Computed values

At the optB88-vdW//rev-vdW-DF2 level, the reaction SiH3Cl* → SiH3* + Cl* on Si-terminated tetragonal WSi2(112) precovered with 6.4 Br per nm² (1.24 nm² cell) (remark: the same calculation in rev-vdW-DF2 missed its lab check on clean surfaces' barriers; the layer has a lower arrangement that the search missed; the surface itself rearranges; the layer rearranges into a higher form than its reference, and a lower one may exist) shows an E_a,app (from the gas-phase reactant) of 1.36 eV. According to r²SCAN on HSE06 geometries, N-site As next to Ga-site Mn in wurtzite gallium nitride (charge +1, spin 3/2, about Cs symmetry, nucleus: Ga with 4 N at 1.91 to 1.97 Å, 2.84 Å from the atom with the most spin, mean of 2 alike) has a nuclear quadrupole coupling constant (NQCC) of gallium-69 of -15.0 MHz and an atomic spin population (Voronoi partitioning) of 0.005 electrons. At the HISS level, a phosphorus vacancy near the interface of Al₂O₃ with the In-terminated (001) surface of InP (1.9 Å into the InP from interface 2, the lower cation-terminated (001) face of InP against Al2O3, at a site bonded to 4 In, Fermi level at the VBM of InP, against black P) (remark: one site in one model; includes a wider rearrangement of the stack; not checked against measurements) shows a formation energy (q = 0) of 2.31 eV. At the PBEsol on HSE06 geometries level, O-site F next to O-site N in α-alumina (charge +1, spin 1/2, about C1 symmetry, nucleus: O with 4 Al at 1.85 to 2.02 Å, 2.64 Å from the atom with the most spin) shows a ¹⁷O A_iso of -10.4 MHz, an anisotropic ¹⁷O hyperfine coupling constant b (A∥ = a + 2b) of -8.44 MHz, a C_Q(¹⁷O) of 2.32 MHz and an atomic spin population (Voronoi partitioning) of 0.051 electrons. According to r²SCAN+rVV10, a short-circuited RuO₂(100)/HfO₂(001)/RuO₂(100) capacitor with a polar Pca2_1 film and O-terminated electrodes (8 cation planes thick, rutile RuO2 strained to fit the film, abrupt single-domain model, polarization counted from cubic fluorite, polarized from bottom to top, with one O moved from the film's outermost layer into the electrode at the bottom interface, one per 79 Å², neutral cell, planes counted from the interface that the polarization points away from) (remark: not checked against measurements; an electrode reconstructed) has an electronic density of states D(E_F) in cation layer 1 of 0.056 per eV per cation, an electronic density of states D(E_F) in cation layer 2 of 0.0040 per eV per cation, an electronic density of states D(E_F) in cation layer 3 of 0.00040 per eV per cation, an electronic density of states D(E_F) in cation layer 4 of 3e-05 per eV per cation, an electronic density of states D(E_F) in cation layer 5 of 1.6e-05 per eV per cation and an electronic density of states D(E_F) in cation layer 6 of 0.00018 per eV per cation. According to G0W0@ωB97X-D3(BJ)//ωB97X-D3(BJ), gaseous GaMe(nBu) (name: butyl(methyl)gallium) (remark: not checked against measurements) has an electron binding energy of occupied level 1, numbered downward from the highest with degenerate levels taken together of 6.8 eV, an electron binding energy of occupied level 2, numbered downward from the highest with degenerate levels taken together of 9.1 eV, an electron binding energy of occupied level 3, numbered downward from the highest with degenerate levels taken together of 9.6 eV, an electron binding energy of occupied level 4, numbered downward from the highest with degenerate levels taken together of 11.9 eV, an electron binding energy of occupied level 5, numbered downward from the highest with degenerate levels taken together of 12.2 eV and an electron binding energy of occupied level 6, numbered downward from the highest with degenerate levels taken together of 12.9 eV. At the DFT-r2SCAN level, tetragonal (P42/nmc) Hf0.25Zr0.75O2 with Y on 12.5% of the cation sites and compensating vacancies on 3.12% of the O sites (stress-free, one quasi-random Zr21Hf7Y4O62 cell) (remark: the same calculation in r2SCAN+rVV10 missed its lab check; a more distorted form of the stress-free polar phase is lower) shows an E − E_Pca2_1 of -39.5 meV per formula unit. At the r²SCAN+rVV10 level, the band of the symmetric C-H stretch of CH2 bonded to C and N (the lower in wavenumber of 2 such; one mode per cell) at the reacting site after the step Hf(NEtMe)4 → Hf(NEtMe)3* + NEtMe* on clean (100) face of germanium with p(2×2)-ordered buckled dimers (cell area 1.3 nm²) (remark: not checked against measurements; the product may have lower forms) shows an IR intensity per cell with the field normal to the surface of 19 km/mol. According to RPBE, a single Ru adatom on two layers of pseudomorphic Ag on Ru(0001) (remark: not checked against measurements; the adatom is metastable, as it's lower once it enters or rearranges the surface; the added element's arrangement is assumed) has an activation energy for adatom exchange with a surface atom of 0.000 eV. At the DFT-r2SCAN level, cleavage through a sheet of Zr on Cu sites in the (100) plane of Cu [Fm-3m] (3.92 Zr per nm² or 1 per 4 primitive cells of the plane, neutral cell, cut between atomic planes 1.79 Å apart) (remark: this method missed its lab check) shows a change in relaxed work of separation per Zr atom (bulk-to-surface segregation energy, negative if embrittling) of -0.57 eV and a relative change in relaxed work of separation with respect to the pure crystal of -10.3 %. According to r²SCAN+rVV10, non-centrosymmetric orthorhombic Pca21 Hf₀.₅Zr₀.₅O₂ co-substituted with N on 3.12% of the anion positions and F on 3.12% of the anion positions (fully relaxed, one Hf₁₆Zr₁₆O₆₀N₂F₂ SQS, uniform shift-across (SA) switching path through Pbcm, O passing through the cation planes) has a V/N_cation at the transition state of 32.95 Å³ and a calculated band gap (at the transition state) of 4.04 eV. According to DFT-HSE06, substitutional S next to substitutional Si in carbon [#227] (charge -1, spin 1/2, about Cs symmetry, nucleus: C with 4 C at 1.53 to 1.55 Å, 2.36 Å from the atom with the most spin, mean of 2 alike) has a carbon-13 contact hyperfine coupling of 26.0 MHz, a dipolar ¹³C hyperfine coupling constant T (A∥ = a_iso + 2T) of 1.22 MHz, an atomic spin population (Voronoi partitioning) of 0.018 electrons, an integrated s spin density inside the atomic PAW sphere of 0.003 electrons and a spin-up minus spin-down p occupation in the atom's PAW sphere of 0.005 electrons. At the LDA on r²SCAN+rVV10 geometries level, an MFM capacitor at 0 V (ferroelectric: tetragonal P4mm BaTiO₃ (001), both electrodes: Pt (001)) (TiO₂-terminated film, 17 cation planes, fcc Pt electrodes clamped to the film lattice, abrupt monodomain model, top interface with a full layer of Al on the outermost cation sites, polarization pointing into the top interface) (remark: the same calculation in HSE06 missed its lab check; carriers spilled into the film in r2SCAN+rVV10, so barriers and fields reflect a pinned band edge, not the interface) shows a Schottky barrier for electrons Φ_Bn (P away from the contact) of 0.22 eV, an electron Schottky barrier height with polarization pointing toward the interface of -0.25 eV, a hole Schottky barrier height with polarization pointing away from the interface of 1.54 eV and a p-type Schottky barrier with polarisation pointing towards the interface of 2.02 eV. At the PBE0-D3(BJ)//ωB97X-D3(BJ) level, HI oxidative addition at Rh(Me-amd)(CO) forming RhH(Me-amd)I(CO) in the gas phase (Me-amd: N,N'-dimethylacetamidinate) (remark: the same calculation in ωB97M-V missed its lab check on transition metals' reaction enthalpies) shows a H(products) − H(reactants) at 298 K of -181.8 kJ mol⁻¹. At the rev-vdW-DF2 level, CH₃CHI* on Mo(110) at an acac precoverage of 2.3 nm⁻² (1.75 nm² cell, acac: acetylacetonate) (remark: an adsorbed state may be short-lived; the layer has a lower arrangement that the search missed) shows a q_Bader(ads) of -0.48 e. According to r²SCAN+rVV10//rev-vdW-DF2, the reaction (CH3)3CNH2* → CH3C(CH2)(CH3)NH2* + H* on Co(0001) (remark: not checked against measurements) has a ΔE_rxn (species adsorbed separately) of 0.05 eV. At the optB88-vdW//rev-vdW-DF2 level, TaF₅(a) → TaF₄(a) + F(a) on Al-terminated Al₃Ta(110) predosed to a coverage of 17.9 Ta atoms/nm² (surface cell area 1.4 nm²) (remark: the same calculation in rev-vdW-DF2 missed its lab check on clean surfaces' barriers) shows an E_a,app (from the gas-phase reactant) of -4.40 eV and an E_TS(covered) − E_TS(clean), both relative to the gas phase of -2.17 eV. At the PBEsol (partly with r²SCAN force constants) + T-matrix and Boltzmann transport level, an interstitial Ni atom in monoclinic gallium oxide (orientation-averaged, defect charge +2, spin moment 2 μ_B, concentration 1·10²⁰ cm⁻³, neglecting scattering by free electrons and holes) (remark: the same calculation in r2SCAN missed its lab check on dopants that give free carriers; the defect's scattering is probably a little low; leaves out scattering by the defect's spin or reorientation) shows a κ_L (300 K, massless defect, IFC perturbation only) of 12.9 W/(m·K). According to r²SCAN+rVV10, the etch step (*Si)2(*SiH)SiF + HF(g) + H2O(g) → (*Si)(*SiH)SiF2 + *SiH + H2O(g) (HF breaking the Si-Si back bond, with H2O as the proton's relay; doped with P; P in place of a subsurface Si, two bonds from the site) on H-terminated Si(100)-(2×1) (one H per dimer atom) (1.18 nm² surface cell) (remark: for very heavy doping, and the dopant's effect is uncertain by about 0.1 eV) has a r(Si–F) (newly formed bond, product) of 1.62 Å and a r(Si–H) (newly formed bond, product) of 1.51 Å. According to HSE06 on r²SCAN geometries, a Zn atom (bonded to 4 O; 3.54 Å from the defect) at interstitial H (charge -1; as a hydroxyl; nearest metals Zn at 2.3 Å, Zn at 2.4 Å, Zn at 2.6 Å, Zn at 2.7 Å and Ga at 3.0 Å) in amorphous Ga-Zn oxide (Ga:Zn = 1:2) (remark: such values missed their lab check; a learned potential made the glass; metals trap two of the electrons, and in HSE06 such forms are almost never as stable as charge +1; includes a lasting rearrangement of the glass) has a ⁶⁷Zn C_Q of 23.5 MHz. According to DFT (LDA), antipolar o-HfO₂ (Pbca) with 6.25% Gd cation substitution compensated by 1.56% vacancies on the O sublattice (epitaxially strained to the (001) plane of the polar phase at +3% biaxial strain, in its own lowest-energy orientation, single Hf₃₀Gd₂O₆₃ SQS) (remark: not checked against measurements) has a total energy difference with respect to the Pca2_1 ferroelectric film of -29.5 meV per formula unit. According to RPBE//rev-vdW-DF2, SiH₃Cl/Si-terminated TaSi₂(101̄2) with an I precoverage of 6.5 nm⁻² (surface cell area 1.53 nm²) (remark: the same calculation in rev-vdW-DF2 missed its lab check on clean surfaces; the surface itself rearranges; an adsorbed state may be short-lived) has an E_ads (negative if bound) of 0.11 eV. At the DFT-r2SCAN level, interstitial F in calcium fluoride [#225] (total magnetic moment 1 μB for q = 0 and 0 μB for q = -1) shows a mass-weighted atomic displacement between the relaxed 0 and -1 charge states of 3.04 amu^½ Å and a ΔR_max between charge states 0 and -1 of 0.25 Å. According to PBEsol on HSE06 geometries, O-site F next to Hf-site Sc in ordered Hf₀.₅Zr₀.₅O₂ [#7] (polar orthorhombic phase, Hf and Zr in alternate (001) planes, charge -1, spin 1/2, on the O site with 2 Hf and 1 Zr at a mean 2.11 Å, about C1 symmetry, nucleus: Sc with 6 O at 2.11 to 2.34 Å and 1 F at 2.13 Å, part of the defect, 3.97 Å from the atom with the most spin) (remark: not checked against measurements) has a C_Q(⁴⁵Sc) of 12.5 MHz.